First-principles data

According to DFT (r2SCAN), the (001) surface of SrCoZn2Ga (P4/mmm) (ending in half a plane of SrGa over CoZn2) has an outward displacement of the outermost Sr atoms relative to the slab centre of -0.24 Å and an outward displacement of the outermost Ga atoms relative to the slab centre of -0.02 Å.

According to DFT (r2SCAN), the (110) L12 TiIr₃ surface (outermost layer a half-occupied layer of Ir, subsurface TiIr) has an outward displacement of the outermost Ir atoms relative to the slab centre of -0.16 Å.

At the r2SCAN+rVV10 level, the (101̄0) Ba₃BiN surface (P6₃/mmc) (outermost layer Bi, subsurface Ba) shows an outward displacement of the outermost Bi atoms relative to the slab centre of -0.30 Å.

According to DFT (r2SCAN), the (110) surface of Cu7Al (Fm-3m) (ending in half a plane of Cu over Cu3Al) has an outward displacement of the outermost Cu atoms relative to the slab centre of -0.21 Å.

At the DFT (r2SCAN) level, the (110) CrB-type SrGe surface (Cmcm) (outermost layer Sr, subsurface Ge) shows an outward displacement of the outermost Sr atoms relative to the slab centre of -0.08 Å.

At the r2SCAN+rVV10 level, the (001) surface of RbLiBr2 (Cmcm) (ending in half a plane of Br over RbLiBr) shows an outward displacement of the outermost Br atoms relative to the slab centre of 0.00 Å.

At the DFT (r2SCAN) level, the (110) surface of β-Fe2O(PO4) (I41/amd) (ending in half a plane of Fe2O4 over OP, Fe2O4 and OP, pattern: 1 of 2 that end so) shows an outward displacement of the outermost Fe atoms relative to the slab centre of -0.66 Å.

According to DFT (r2SCAN), the (101̄0) Cu₅Si surface (P6̄2m) (outermost layer a half-occupied layer of CuSi, subsurface 2 Cu) has an outward displacement of the outermost Cu atoms relative to the slab centre of -0.10 Å and an outward displacement of the outermost Si atoms relative to the slab centre of -0.24 Å.